Relaxed structures from a DFT study of these cases:
- a 2-atom Al cluster on hydroxylated monoclinic HfO2(-111), with 2.3 terminal OH and 2.3 bridging OH per nm²
- a single Al adatom on hydroxylated monoclinic HfO2(-111), with 2.3 terminal OH and 2.3 bridging OH per nm²
- a 3-atom Al cluster on hydroxylated monoclinic HfO2(-111), with 2.3 terminal OH and 2.3 bridging OH per nm²
- a 4-atom Al cluster on hydroxylated monoclinic HfO2(-111), with 2.3 terminal OH and 2.3 bridging OH per nm²
- a 5-atom Al cluster on hydroxylated monoclinic HfO2(-111), with 2.3 terminal OH and 2.3 bridging OH per nm²
- a 6-atom Al cluster on hydroxylated monoclinic HfO2(-111), with 2.3 terminal OH and 2.3 bridging OH per nm²

They can include metastable forms and reference structures, such as a clean host or a free molecule. Learned potentials proposed many of the starting structures, and made any amorphous part.

A slab (Al3H12Hf36O78, net moment 1 μB), relaxed in r2SCAN+rVV10 with the first 45 atoms held:
129
Lattice="11.8704 0 0 -4.9449 11.0328 0 0 0 29.8" pbc="T T F"
H 5.752 0.768 2.002
H 0.146 4.445 2.002
H 6.412 8.123 2.002
O 6.536 0.736 2.554
O 0.931 4.414 2.554
O 7.197 8.091 2.554
H 7.313 2.318 2.788
H 1.708 5.995 2.788
H -3.897 9.673 2.788
O 7.826 3.063 3.194
O 2.221 6.74 3.194
O -3.384 10.418 3.194
O 10.59 0.437 3.717
O 4.985 4.115 3.717
O -0.62 7.792 3.717
O 4.18 0.523 3.891
O -1.425 4.201 3.891
O 4.84 7.878 3.891
O 1.743 1.993 4.308
Hf 9.5 2.306 4.263
O 8.008 5.67 4.308
Hf 3.895 5.984 4.263
O 2.403 9.348 4.308
Hf -1.71 9.662 4.263
Hf 6.26 0.164 4.484
O 8.253 0.694 4.527
Hf 3.756 2.563 4.467
Hf 0.655 3.842 4.484
O 2.648 4.372 4.527
Hf -1.849 6.241 4.467
Hf 6.92 7.519 4.484
O -2.957 8.05 4.527
Hf 4.416 9.918 4.467
Hf 0.508 0.409 4.787
Hf 6.773 4.087 4.787
Hf 1.168 7.764 4.787
O 5.818 2.115 5.187
O 0.212 5.793 5.187
O 6.478 9.47 5.187
O -0.556 2.245 5.378
O 5.71 5.923 5.378
O 0.105 9.6 5.378
O 8.502 3.201 5.728
O 2.897 6.879 5.728
O -2.708 10.556 5.728
O 3.706 2.777 6.43
O -1.898 6.453 6.443
O 4.366 10.137 6.429
O 6.614 0.154 6.78
O 1.004 3.844 6.802
O 7.28 7.504 6.796
O 0.206 0.302 6.949
O 6.464 3.977 6.936
O 0.866 7.646 6.951
Hf 5.496 1.98 7.292
Hf -0.131 5.663 7.322
Hf 6.162 9.34 7.293
Hf 5.987 5.962 7.525
Hf 0.394 9.637 7.544
O 4.227 0.412 7.595
Hf -0.268 2.291 7.592
O -1.387 4.082 7.596
O 4.879 7.774 7.584
O 9.634 1.686 7.713
O 4.001 5.365 7.676
Hf 2.909 7.186 7.738
O -1.572 9.019 7.701
Hf -2.693 10.846 7.747
Hf 8.52 3.493 7.755
Hf 8.361 0.121 7.979
Hf 2.754 3.785 7.973
Hf -2.83 7.455 8.012
O 1.788 1.799 8.323
O 8.009 5.474 8.341
O 2.428 9.161 8.337
O 7.242 1.959 8.495
O -3.966 9.307 8.501
O 1.624 5.631 8.555
O 4.538 3.001 8.84
O 5.195 10.345 8.838
O -1.077 6.568 8.925
O -0.218 2.61 9.626
O 5.947 6.226 9.56
O 0.388 9.93 9.565
O 3.22 7.229 9.896
O -2.401 10.889 9.906
O 8.795 3.555 9.955
O 2.43 3.673 10.092
O -3.191 7.355 10.095
O 3.072 11.014 10.072
Hf 7.664 5.368 10.448
Hf 1.479 1.672 10.476
Hf 2.129 9.075 10.49
O 5.601 1.406 10.706
Hf 2.05 5.644 10.711
O 6.249 8.741 10.714
Hf 7.588 1.936 10.806
Hf 4.489 3.207 10.801
Hf -3.634 9.295 10.793
Hf 5.145 10.562 10.798
Hf -1.119 7.023 10.939
O 0.904 7.479 10.872
O 0.238 0.077 10.965
O 6.478 3.785 10.983
Hf 5.003 7.182 11.046
Hf -0.591 10.861 11.035
Hf -1.33 3.428 11.204
O 0.05 5.095 11.167
O 9.668 1.525 11.319
O 4.021 5.258 11.383
O -1.556 8.984 11.415
O 3.283 1.657 11.562
O 9.391 5.397 11.586
O 3.92 9.017 11.571
O 0.525 2.583 12.083
O 6.656 6.399 12.087
O 1.082 10.084 12.085
H 7.171 7.159 12.48
H 1.601 10.809 12.52
O 7.304 1.369 12.716
O 7.956 8.668 12.705
O 1.853 5.59 12.864
H 0.515 2.209 12.977
Al 0.113 5.218 13.135
H 8.023 1.482 13.349
H -3.163 8.604 13.304
Al -2.366 5.322 13.469
H 2.586 5.413 13.456
Al -1.221 3.356 14.517

A slab (Al3H12Hf36O78, net moment 1 μB), relaxed in r2SCAN+rVV10 with the first 45 atoms held:
129
Lattice="11.8704 0 0 -4.9449 11.0328 0 0 0 29.8" pbc="T T F"
H 5.752 0.768 2.002
H 0.146 4.445 2.002
H 6.412 8.123 2.002
O 6.536 0.736 2.554
O 0.931 4.414 2.554
O 7.197 8.091 2.554
H 7.313 2.318 2.788
H 1.708 5.995 2.788
H -3.897 9.673 2.788
O 7.826 3.063 3.194
O 2.221 6.74 3.194
O -3.384 10.418 3.194
O 10.59 0.437 3.717
O 4.985 4.115 3.717
O -0.62 7.792 3.717
O 4.18 0.523 3.891
O -1.425 4.201 3.891
O 4.84 7.878 3.891
O 1.743 1.993 4.308
Hf 9.5 2.306 4.263
O 8.008 5.67 4.308
Hf 3.895 5.984 4.263
O 2.403 9.348 4.308
Hf -1.71 9.662 4.263
Hf 6.26 0.164 4.484
O 8.253 0.694 4.527
Hf 3.756 2.563 4.467
Hf 0.655 3.842 4.484
O 2.648 4.372 4.527
Hf -1.849 6.241 4.467
Hf 6.92 7.519 4.484
O -2.957 8.05 4.527
Hf 4.416 9.918 4.467
Hf 0.508 0.409 4.787
Hf 6.773 4.087 4.787
Hf 1.168 7.764 4.787
O 5.818 2.115 5.187
O 0.212 5.793 5.187
O 6.478 9.47 5.187
O -0.556 2.245 5.378
O 5.71 5.923 5.378
O 0.105 9.6 5.378
O 8.502 3.201 5.728
O 2.897 6.879 5.728
O -2.708 10.556 5.728
O 3.706 2.759 6.434
O -1.913 6.44 6.429
O 4.361 10.12 6.435
O 6.616 0.157 6.809
O 0.999 3.825 6.784
O 7.273 7.517 6.797
O 0.202 0.299 6.945
O 6.474 3.965 6.945
O 0.857 7.652 6.941
Hf 5.49 1.977 7.295
Hf -0.111 5.655 7.289
Hf 6.147 9.343 7.303
Hf 5.995 5.955 7.544
O 4.233 0.411 7.629
Hf -0.278 2.278 7.575
O -1.388 4.089 7.619
O 4.889 7.76 7.617
Hf 0.385 9.63 7.592
O 9.606 1.675 7.688
Hf 8.521 3.493 7.748
O 4.026 5.35 7.666
Hf 2.904 7.163 7.746
O -1.598 9.042 7.677
Hf -2.688 10.869 7.745
Hf 8.37 0.087 8
Hf 2.752 3.798 7.971
Hf -2.849 7.472 7.972
O 1.781 1.811 8.328
O 8.034 5.47 8.342
O 2.435 9.14 8.336
O 1.626 5.626 8.487
O -3.966 9.341 8.534
O 7.224 1.945 8.56
O -1.071 6.675 8.828
O 4.559 2.99 8.861
O 5.198 10.323 8.855
O -0.283 2.516 9.59
O 5.977 6.188 9.582
O 0.349 9.807 9.626
O 8.778 3.539 9.937
O 3.193 7.166 9.902
O -2.391 10.944 9.938
O 2.432 3.68 10.054
O -3.229 7.341 10.058
O 3.042 10.969 10.104
Hf 1.46 1.735 10.48
Hf 7.739 5.367 10.49
Hf 2.091 8.991 10.48
Hf 7.549 1.927 10.725
Hf -3.568 9.307 10.734
Hf 4.5 3.273 10.82
O -0.009 5.08 10.759
Hf 1.972 5.594 10.828
Hf -1.112 6.9 10.785
O 6.279 8.725 10.781
O 5.581 1.412 10.915
Hf 5.087 10.464 10.863
O 0.205 0.099 11.046
O 6.513 3.766 11.018
Hf 4.99 7.136 11.036
O 0.9 7.411 11.01
Hf -1.301 3.566 11.1
O 9.656 1.494 11.221
Hf -0.641 10.83 11.202
O 4.066 5.254 11.428
O -1.615 8.844 11.358
O -2.36 5.414 11.538
O 3.888 8.925 11.576
O 3.216 1.851 11.665
O 0.446 2.732 12.027
O 6.665 6.353 12.119
O 1.107 9.949 12.087
H 0.92 3.413 12.567
H 7.153 7.01 12.636
O 1.721 5 12.747
O 7.797 1.425 12.834
O -4.036 9.271 12.848
H 1.575 10.422 12.781
Al 0.305 0.11 13.017
Al 9.694 1.706 13.104
H 2.488 4.972 13.324
H -3.207 9.218 13.345
Al 2.888 0.871 13.387
H 7.141 1.665 13.497

A slab (Al3H12Hf36O78, net moment 1 μB), relaxed in r2SCAN+rVV10 with the first 45 atoms held:
129
Lattice="11.8704 0 0 -4.9449 11.0328 0 0 0 29.8" pbc="T T F"
H 5.752 0.768 2.002
H 0.146 4.445 2.002
H 6.412 8.123 2.002
O 6.536 0.736 2.554
O 0.931 4.414 2.554
O 7.197 8.091 2.554
H 7.313 2.318 2.788
H 1.708 5.995 2.788
H -3.897 9.673 2.788
O 7.826 3.063 3.194
O 2.221 6.74 3.194
O -3.384 10.418 3.194
O 10.59 0.437 3.717
O 4.985 4.115 3.717
O -0.62 7.792 3.717
O 4.18 0.523 3.891
O -1.425 4.201 3.891
O 4.84 7.878 3.891
O 1.743 1.993 4.308
Hf 9.5 2.306 4.263
O 8.008 5.67 4.308
Hf 3.895 5.984 4.263
O 2.403 9.348 4.308
Hf -1.71 9.662 4.263
Hf 6.26 0.164 4.484
O 8.253 0.694 4.527
Hf 3.756 2.563 4.467
Hf 0.655 3.842 4.484
O 2.648 4.372 4.527
Hf -1.849 6.241 4.467
Hf 6.92 7.519 4.484
O -2.957 8.05 4.527
Hf 4.416 9.918 4.467
Hf 0.508 0.409 4.787
Hf 6.773 4.087 4.787
Hf 1.168 7.764 4.787
O 5.818 2.115 5.187
O 0.212 5.793 5.187
O 6.478 9.47 5.187
O -0.556 2.245 5.378
O 5.71 5.923 5.378
O 0.105 9.6 5.378
O 8.502 3.201 5.728
O 2.897 6.879 5.728
O -2.708 10.556 5.728
O 3.696 2.758 6.433
O -1.911 6.443 6.437
O 4.368 10.13 6.431
O 6.605 0.144 6.795
O 1.006 3.824 6.779
O 7.281 7.52 6.801
O 0.202 0.293 6.945
O 6.473 3.982 6.939
O 0.859 7.65 6.944
Hf 5.49 1.978 7.296
Hf -0.113 5.654 7.29
Hf 6.152 9.338 7.295
Hf -0.27 2.276 7.541
Hf 5.995 5.962 7.542
O 4.233 0.408 7.635
O -1.383 4.086 7.615
O 4.882 7.768 7.592
Hf 0.38 9.625 7.596
O 9.625 1.675 7.691
O 4.026 5.362 7.678
Hf 2.903 7.173 7.747
O -1.604 9.034 7.669
Hf 8.511 3.49 7.751
Hf -2.687 10.858 7.756
Hf 8.348 0.112 7.978
Hf 2.756 3.798 7.977
Hf -2.847 7.472 7.999
O 1.767 1.799 8.347
O 2.433 9.156 8.339
O 8.037 5.474 8.357
O 7.226 1.953 8.503
O 1.629 5.625 8.497
O -3.976 9.328 8.557
O 4.555 3.019 8.841
O -1.058 6.67 8.842
O 5.177 10.305 8.85
O -0.272 2.542 9.572
O 6.009 6.278 9.573
O 0.313 9.744 9.636
O 8.796 3.519 9.918
O 3.204 7.183 9.907
O -2.333 10.922 9.923
O 2.436 3.661 10.065
O -3.163 7.363 10.107
O 3.059 11.02 10.072
Hf 1.449 1.685 10.5
Hf 7.747 5.37 10.493
Hf 2.098 9.006 10.485
O -0.004 5.031 10.729
O 5.537 1.433 10.79
Hf 7.57 1.928 10.802
Hf 4.505 3.278 10.804
Hf 1.989 5.59 10.813
Hf -1.091 6.825 10.807
Hf -3.62 9.367 10.776
Hf 5.107 10.571 10.8
O 0.183 0.115 10.854
O 6.291 8.783 10.904
Hf -1.273 3.447 11.038
O 6.505 3.798 10.957
Hf 5.001 7.164 11.041
O 0.911 7.396 11.041
Hf -0.59 10.872 11.192
O 9.652 1.559 11.383
O 4.071 5.276 11.414
O 3.921 8.996 11.546
O -2.342 5.316 11.57
O -1.56 8.767 11.586
O 3.199 1.855 11.729
O 1.221 10.059 12.046
O 0.395 2.69 12.097
O 6.678 6.346 12.105
H 0.913 3.439 12.506
H 1.702 10.783 12.513
H 7.239 7.003 12.556
O 7.328 1.396 12.73
O 1.702 4.939 12.713
O -3.728 8.68 12.884
H 8.084 1.399 13.322
H 2.441 4.91 13.325
Al -2.052 9.404 13.292
Al 2.858 0.985 13.401
H 7.445 9.052 13.437
Al -0.325 10.725 14.586

A slab (Al3H12Hf36O78, net moment 1 μB), relaxed in r2SCAN+rVV10 with the first 45 atoms held:
129
Lattice="11.8704 0 0 -4.9449 11.0328 0 0 0 29.8" pbc="T T F"
H 5.752 0.768 2.002
H 0.146 4.445 2.002
H 6.412 8.123 2.002
O 6.536 0.736 2.554
O 0.931 4.414 2.554
O 7.197 8.091 2.554
H 7.313 2.318 2.788
H 1.708 5.995 2.788
H -3.897 9.673 2.788
O 7.826 3.063 3.194
O 2.221 6.74 3.194
O -3.384 10.418 3.194
O 10.59 0.437 3.717
O 4.985 4.115 3.717
O -0.62 7.792 3.717
O 4.18 0.523 3.891
O -1.425 4.201 3.891
O 4.84 7.878 3.891
O 1.743 1.993 4.308
Hf 9.5 2.306 4.263
O 8.008 5.67 4.308
Hf 3.895 5.984 4.263
O 2.403 9.348 4.308
Hf -1.71 9.662 4.263
Hf 6.26 0.164 4.484
O 8.253 0.694 4.527
Hf 3.756 2.563 4.467
Hf 0.655 3.842 4.484
O 2.648 4.372 4.527
Hf -1.849 6.241 4.467
Hf 6.92 7.519 4.484
O -2.957 8.05 4.527
Hf 4.416 9.918 4.467
Hf 0.508 0.409 4.787
Hf 6.773 4.087 4.787
Hf 1.168 7.764 4.787
O 5.818 2.115 5.187
O 0.212 5.793 5.187
O 6.478 9.47 5.187
O -0.556 2.245 5.378
O 5.71 5.923 5.378
O 0.105 9.6 5.378
O 8.502 3.201 5.728
O 2.897 6.879 5.728
O -2.708 10.556 5.728
O 3.705 2.77 6.447
O -1.899 6.459 6.43
O 4.362 10.129 6.43
O 6.609 0.164 6.806
O 1.019 3.829 6.797
O 7.275 7.503 6.776
O 0.198 0.302 6.934
O 0.867 7.658 6.947
O 6.469 3.966 6.952
Hf 5.471 1.985 7.328
Hf -0.103 5.661 7.294
Hf 6.154 9.33 7.29
Hf -0.274 2.289 7.525
Hf 6.002 5.955 7.546
O 4.216 0.402 7.622
O -1.389 4.099 7.579
O 4.888 7.763 7.605
Hf 0.393 9.642 7.587
O 9.611 1.689 7.675
Hf 8.513 3.506 7.74
O 4.034 5.342 7.7
Hf 2.912 7.162 7.745
O -1.577 9.043 7.704
Hf -2.701 10.847 7.75
Hf 8.363 0.113 7.975
Hf 2.776 3.779 8.026
Hf -2.849 7.477 7.978
O 1.747 1.799 8.345
O 8.035 5.482 8.334
O 2.463 9.152 8.329
O 1.637 5.635 8.504
O -3.975 9.305 8.483
O 7.229 1.951 8.562
O -1.062 6.676 8.839
O 5.204 10.364 8.835
O 4.535 2.895 8.935
O -0.31 2.573 9.554
O 5.985 6.219 9.572
O 0.454 9.933 9.621
O 8.821 3.56 9.896
O 3.2 7.216 9.91
O -2.471 10.894 9.93
O 2.413 3.691 10.103
O -3.203 7.326 10.071
O 3.091 11.017 10.096
Hf 1.393 1.699 10.46
Hf 7.738 5.389 10.494
Hf 2.155 9.028 10.463
Hf 7.651 1.958 10.729
O -0.008 5.085 10.721
O 6.255 8.751 10.682
Hf 1.977 5.624 10.812
Hf -1.119 6.893 10.799
Hf -3.641 9.279 10.808
Hf 5.152 10.563 10.797
O 6.527 3.775 10.945
O 0.203 0.107 10.996
Hf 4.505 3.337 10.963
Hf -1.26 3.515 11.042
Hf 5.015 7.174 11.038
O 0.907 7.471 11.031
Hf -0.738 10.805 11.099
O 5.691 1.334 11.152
O -1.545 8.885 11.277
O 9.651 1.595 11.361
O 4.059 5.303 11.41
O 3.176 1.691 11.491
O -2.343 5.347 11.571
O 3.951 9.011 11.564
O 0.395 2.732 12.082
O 6.688 6.404 12.083
O 1.261 10.034 12.185
H 0.915 3.485 12.485
H 7.209 7.125 12.525
O 1.694 4.994 12.714
O 7.962 8.697 12.709
O 7.519 1.573 12.85
H 1.014 9.404 12.888
Al 5.94 0.749 13.103
H 2.46 4.864 13.286
H 8.304 1.49 13.396
Al 3.564 1.801 13.404
H -3.204 8.839 13.356
Al -0.911 10.598 14.397

A slab (Al3H12Hf36O78, net moment 1 μB), relaxed in r2SCAN+rVV10 with the first 45 atoms held:
129
Lattice="11.8704 0 0 -4.9449 11.0328 0 0 0 29.8" pbc="T T F"
H 5.752 0.768 2.002
H 0.146 4.445 2.002
H 6.412 8.123 2.002
O 6.536 0.736 2.554
O 0.931 4.414 2.554
O 7.197 8.091 2.554
H 7.313 2.318 2.788
H 1.708 5.995 2.788
H -3.897 9.673 2.788
O 7.826 3.063 3.194
O 2.221 6.74 3.194
O -3.384 10.418 3.194
O 10.59 0.437 3.717
O 4.985 4.115 3.717
O -0.62 7.792 3.717
O 4.18 0.523 3.891
O -1.425 4.201 3.891
O 4.84 7.878 3.891
O 1.743 1.993 4.308
Hf 9.5 2.306 4.263
O 8.008 5.67 4.308
Hf 3.895 5.984 4.263
O 2.403 9.348 4.308
Hf -1.71 9.662 4.263
Hf 6.26 0.164 4.484
O 8.253 0.694 4.527
Hf 3.756 2.563 4.467
Hf 0.655 3.842 4.484
O 2.648 4.372 4.527
Hf -1.849 6.241 4.467
Hf 6.92 7.519 4.484
O -2.957 8.05 4.527
Hf 4.416 9.918 4.467
Hf 0.508 0.409 4.787
Hf 6.773 4.087 4.787
Hf 1.168 7.764 4.787
O 5.818 2.115 5.187
O 0.212 5.793 5.187
O 6.478 9.47 5.187
O -0.556 2.245 5.378
O 5.71 5.923 5.378
O 0.105 9.6 5.378
O 8.502 3.201 5.728
O 2.897 6.879 5.728
O -2.708 10.556 5.728
O 3.717 2.787 6.431
O -1.906 6.458 6.426
O 4.356 10.128 6.44
O 6.631 0.157 6.806
O 1.006 3.821 6.785
O 7.276 7.513 6.795
O 0.211 0.302 6.947
O 6.476 3.971 6.949
O 0.856 7.662 6.939
Hf 5.498 1.979 7.287
Hf -0.11 5.65 7.289
Hf 6.136 9.344 7.313
Hf 0.392 9.645 7.541
O 4.216 0.417 7.557
Hf -0.27 2.28 7.582
O -1.385 4.087 7.585
Hf 5.996 5.96 7.553
O 4.879 7.761 7.596
O 9.618 1.677 7.697
O 4.035 5.349 7.695
Hf 2.902 7.16 7.749
O -1.583 9.043 7.715
Hf -2.698 10.876 7.744
Hf 8.528 3.499 7.751
Hf 8.396 0.094 8.022
Hf 2.751 3.8 7.985
Hf -2.848 7.47 7.967
O 1.789 1.821 8.336
O 8.037 5.477 8.346
O 2.42 9.141 8.356
O 1.624 5.627 8.47
O -3.977 9.32 8.534
O 7.237 1.952 8.551
O -1.108 6.622 8.837
O 4.544 2.936 8.861
O 5.213 10.317 8.875
O -0.287 2.556 9.596
O 6.009 6.259 9.588
O 0.394 10.029 9.568
O 8.842 3.552 9.936
O 3.222 7.164 9.902
O -2.406 10.892 9.908
O 2.447 3.708 10.083
O -3.19 7.357 10.088
O 3.06 11.001 10.142
Hf 1.463 1.765 10.503
Hf 7.764 5.36 10.485
Hf 2.12 9.021 10.471
Hf 7.603 1.982 10.717
O 0.838 7.508 10.716
Hf -3.592 9.309 10.714
Hf 4.495 3.224 10.812
Hf 2.003 5.663 10.844
Hf -1.123 6.91 10.79
O 6.507 3.793 10.901
O 0.013 5.146 10.851
O 6.293 8.721 10.867
O 5.665 1.413 10.989
Hf 5.072 10.46 10.951
O 0.264 0.117 11.093
Hf 4.993 7.106 11.073
Hf -0.606 10.854 11.053
Hf -1.203 3.558 11.168
O 9.645 1.533 11.344
O 4.098 5.192 11.403
O -1.606 8.943 11.423
O 3.289 1.657 11.541
O -2.356 5.392 11.579
O 3.866 8.905 11.564
O 0.604 2.829 12.002
O 6.68 6.298 12.137
O 1.019 9.94 12.117
H 7.182 6.894 12.705
O 1.934 6.134 12.755
H 1.564 10.42 12.752
O 7.776 1.944 12.853
O -3.87 9.407 12.89
Al 6.902 10.922 13.078
Al 9.574 1.455 13.256
H -3.057 9.346 13.4
H 7.126 2.199 13.512
H 2.412 5.695 13.461
Al 0.167 2.392 13.708
H 0.792 3.372 14.803

A slab (Al3H12Hf36O78, net moment 1 μB), relaxed in PBEsol with the first 45 atoms held:
129
Lattice="11.8704 0 0 -4.9449 11.0328 0 0 0 29.8" pbc="T T F"
H 5.752 0.768 2.002
H 0.146 4.445 2.002
H 6.412 8.123 2.002
O 6.536 0.736 2.554
O 0.931 4.414 2.554
O 7.197 8.091 2.554
H 7.313 2.318 2.788
H 1.708 5.995 2.788
H -3.897 9.673 2.788
O 7.826 3.063 3.194
O 2.221 6.74 3.194
O -3.384 10.418 3.194
O 10.59 0.437 3.717
O 4.985 4.115 3.717
O -0.62 7.792 3.717
O 4.18 0.523 3.891
O -1.425 4.201 3.891
O 4.84 7.878 3.891
O 1.743 1.993 4.308
Hf 9.5 2.306 4.263
O 8.008 5.67 4.308
Hf 3.895 5.984 4.263
O 2.403 9.348 4.308
Hf -1.71 9.662 4.263
Hf 6.26 0.164 4.484
O 8.253 0.694 4.527
Hf 3.756 2.563 4.467
Hf 0.655 3.842 4.484
O 2.648 4.372 4.527
Hf -1.849 6.241 4.467
Hf 6.92 7.519 4.484
O -2.957 8.05 4.527
Hf 4.416 9.918 4.467
Hf 0.508 0.409 4.787
Hf 6.773 4.087 4.787
Hf 1.168 7.764 4.787
O 5.818 2.115 5.187
O 0.212 5.793 5.187
O 6.478 9.47 5.187
O -0.556 2.245 5.378
O 5.71 5.923 5.378
O 0.105 9.6 5.378
O 8.502 3.201 5.728
O 2.897 6.879 5.728
O -2.708 10.556 5.728
O 3.707 2.764 6.433
O -1.91 6.449 6.43
O 4.364 10.129 6.433
O 6.618 0.16 6.809
O 1.001 3.83 6.784
O 7.276 7.518 6.799
O 0.204 0.302 6.944
O 6.479 3.971 6.941
O 0.86 7.653 6.938
Hf 5.489 1.972 7.288
Hf -0.114 5.653 7.282
Hf 6.149 9.336 7.295
Hf 5.999 5.96 7.543
O 4.23 0.413 7.617
Hf -0.27 2.284 7.578
O -1.392 4.091 7.605
O 4.884 7.761 7.602
Hf 0.388 9.636 7.587
O 9.611 1.68 7.693
Hf 8.516 3.495 7.747
O 4.027 5.353 7.674
Hf 2.9 7.164 7.745
O -1.595 9.046 7.684
Hf -2.698 10.873 7.748
Hf 8.372 0.096 8.001
Hf 2.752 3.801 7.974
Hf -2.847 7.486 7.982
O 1.777 1.814 8.332
O 2.433 9.141 8.336
O 8.03 5.473 8.351
O 1.624 5.626 8.493
O -3.968 9.341 8.533
O 7.225 1.951 8.556
O -1.067 6.677 8.827
O 5.188 10.302 8.847
O 4.559 2.983 8.855
O -0.27 2.55 9.588
O 5.983 6.216 9.578
O 0.345 9.813 9.621
O 8.783 3.544 9.939
O 3.198 7.169 9.902
O -2.374 10.951 9.923
O 2.439 3.684 10.055
O -3.216 7.354 10.069
O 3.041 10.977 10.098
Hf 1.462 1.736 10.501
Hf 7.743 5.375 10.489
Hf 2.091 8.992 10.475
Hf 7.563 1.939 10.72
Hf -3.55 9.333 10.749
Hf 4.504 3.276 10.809
O -0.001 5.093 10.776
Hf 1.985 5.6 10.814
Hf -1.112 6.904 10.782
O 6.29 8.734 10.804
Hf 5.086 10.462 10.847
O 5.589 1.425 10.928
O 0.191 0.109 11.001
O 6.514 3.778 11.014
Hf 4.998 7.145 11.04
O 0.905 7.418 11.025
Hf -1.29 3.574 11.092
O 9.656 1.497 11.208
Hf -0.626 10.832 11.184
O 4.065 5.262 11.439
O -1.592 8.855 11.358
O -2.354 5.415 11.537
O 3.888 8.932 11.565
O 3.231 1.863 11.679
O 0.439 2.745 12.044
O 6.672 6.362 12.119
O 1.125 9.974 12.085
H 0.952 3.498 12.519
H 7.162 7.062 12.599
O 1.719 4.904 12.717
H 1.65 10.573 12.651
O 7.783 1.393 12.826
O -4.028 9.283 12.852
Al 0.283 0.149 12.995
Al 9.702 1.717 13.108
H 2.515 4.844 13.271
H -3.177 9.278 13.339
Al 2.861 0.839 13.353
H 7.135 1.68 13.493

A slab (Al3H12Hf36O78, net moment 1 μB), relaxed in rev-vdW-DF2 with the first 45 atoms held:
129
Lattice="11.8704 0 0 -4.9449 11.0328 0 0 0 29.8" pbc="T T F"
H 5.752 0.768 2.002
H 0.146 4.445 2.002
H 6.412 8.123 2.002
O 6.536 0.736 2.554
O 0.931 4.414 2.554
O 7.197 8.091 2.554
H 7.313 2.318 2.788
H 1.708 5.995 2.788
H -3.897 9.673 2.788
O 7.826 3.063 3.194
O 2.221 6.74 3.194
O -3.384 10.418 3.194
O 10.59 0.437 3.717
O 4.985 4.115 3.717
O -0.62 7.792 3.717
O 4.18 0.523 3.891
O -1.425 4.201 3.891
O 4.84 7.878 3.891
O 1.743 1.993 4.308
Hf 9.5 2.306 4.263
O 8.008 5.67 4.308
Hf 3.895 5.984 4.263
O 2.403 9.348 4.308
Hf -1.71 9.662 4.263
Hf 6.26 0.164 4.484
O 8.253 0.694 4.527
Hf 3.756 2.563 4.467
Hf 0.655 3.842 4.484
O 2.648 4.372 4.527
Hf -1.849 6.241 4.467
Hf 6.92 7.519 4.484
O -2.957 8.05 4.527
Hf 4.416 9.918 4.467
Hf 0.508 0.409 4.787
Hf 6.773 4.087 4.787
Hf 1.168 7.764 4.787
O 5.818 2.115 5.187
O 0.212 5.793 5.187
O 6.478 9.47 5.187
O -0.556 2.245 5.378
O 5.71 5.923 5.378
O 0.105 9.6 5.378
O 8.502 3.201 5.728
O 2.897 6.879 5.728
O -2.708 10.556 5.728
O 3.7 2.758 6.448
O -1.917 6.439 6.445
O 4.358 10.121 6.45
O 6.621 0.157 6.827
O 1.003 3.824 6.8
O 7.278 7.515 6.814
O 0.203 0.297 6.962
O 6.474 3.964 6.96
O 0.857 7.65 6.956
Hf 5.489 1.975 7.311
Hf -0.112 5.653 7.302
Hf 6.148 9.34 7.32
Hf -0.274 2.277 7.605
O -1.392 4.087 7.642
Hf 5.998 5.954 7.57
O 4.884 7.759 7.635
Hf 0.388 9.629 7.619
O 4.23 0.409 7.653
O 9.607 1.671 7.707
O 4.025 5.344 7.682
O -1.597 9.036 7.695
Hf 8.513 3.487 7.765
Hf 2.897 7.157 7.764
Hf -2.696 10.863 7.765
Hf 8.37 0.084 8.033
Hf 2.749 3.792 8.006
Hf -2.85 7.469 8.008
O 1.779 1.806 8.366
O 8.031 5.464 8.38
O 2.436 9.135 8.371
O 1.62 5.62 8.523
O 7.22 1.942 8.596
O -3.97 9.333 8.571
O 4.561 2.984 8.896
O -1.062 6.668 8.868
O 5.202 10.315 8.893
O -0.29 2.509 9.635
O 5.969 6.186 9.622
O 0.344 9.8 9.666
O 3.198 7.158 9.943
O 8.787 3.53 9.977
O -2.381 10.937 9.971
O 2.429 3.673 10.105
O -3.222 7.334 10.11
O 3.042 10.965 10.152
Hf 1.459 1.719 10.539
Hf 7.738 5.36 10.539
Hf 2.091 8.981 10.527
Hf 7.554 1.922 10.779
O -0.007 5.064 10.812
Hf -1.114 6.888 10.836
O 6.28 8.716 10.832
Hf -3.562 9.31 10.798
Hf 4.497 3.259 10.866
Hf 1.978 5.586 10.891
Hf 5.089 10.457 10.914
O 5.578 1.401 10.959
O 0.202 0.092 11.101
O 6.512 3.763 11.077
Hf 4.991 7.127 11.101
O 0.9 7.403 11.08
Hf -1.302 3.553 11.161
O 9.65 1.49 11.31
Hf -0.64 10.817 11.257
O -1.602 8.835 11.428
O 4.062 5.244 11.505
O -2.363 5.398 11.612
O 3.884 8.919 11.645
O 3.218 1.842 11.742
O 0.439 2.709 12.113
O 6.673 6.346 12.188
O 1.115 9.945 12.157
H 0.927 3.421 12.63
H 7.165 7.026 12.691
O 1.708 4.964 12.817
H 1.617 10.466 12.808
O 7.76 1.451 12.907
O -4.039 9.221 12.92
Al 0.289 0.097 13.117
Al 9.686 1.725 13.228
H 2.486 4.934 13.398
H -3.202 9.167 13.423
Al 2.894 0.833 13.478
H 7.091 1.716 13.564
